Computed values

RPA@r²SCAN run on tetragonal AlInSe2 (space group P4/mmm) finished: mixing energy relative to InSe and AlSe in the Fm-3m structure = 61.29 meV atom⁻¹